With rev-vdW-DF2, we obtain for the reaction HMe-amd* → Me-amd* + H* on Al/Ir-terminated IrAl(110) (HMe-amd: N,N'-dimethylacetamidine, Me-amd: N,N'-dimethylacetamidinate) a N-H separation at the saddle point for the dissociating bond of 1.28 Å, a rigid-slab imaginary frequency at the first-order saddle point, given as a positive number of 1019 1/cm, a net Bader charge of the adsorbate at the transition state of -0.25 e and a zero-point energy correction to the forward activation energy of -0.17 eV.

Calculations on a peroxide-type STH defect (q = +2) in a-InGaZnO (In/Ga/Zn = 3/1/1) (on atoms within a few Å of an O site at the top of the valence band, originally bonded to Zn at 1.98 Å, Ga at 2.01 Å, In at 2.14 Å, In at 2.27 Å, Fermi level at the conduction band minimum, against the perfect film) with hybrid DFT (HSE06) (remark: a learned potential made the glass; not checked against measurements, and a related check on crystals missed; one site in one model) yield an E_f (q = +2) of 2.53 eV.

With DD-PBE0, we obtain for interstitial O in amorphous InGaZnO4 (at a site where it rests at charge 0 as a peroxide ion, with O bonded to Ga at 1.94 Å, Ga at 2.32 Å, and O bonded to Ga at 1.89 Å, Zn at 2.27 Å, Zn at 2.36 Å) (remark: a learned potential made the glass; not checked against measurements, and a related check on crystals missed; one site in one model) a charge-state transition level (0/2-) under the CBM of 1.52 eV and a charge-state transition level (0/2-) referenced to the VBM of 2.01 eV.

With DFT (PBEsol), we obtain for a rutile cell of 12 TiO2 formula units with 2 Ti replaced with Dy and 1 O atom removed (most stable of the configurations tested, unstressed P1 structure, axes as in ideal rutile with a ≤ b) (remark: the same calculation in PBEsol on the r2SCAN+rVV10 structure missed its lab check; the rutile cell is partly reconstructed; the rutile cell can't hold a distortion that may lower it) an aa component of the electronic dielectric tensor of 5.77, a high-frequency dielectric constant along b of 5.82 and an optical permittivity ε∞ along c of 6.46.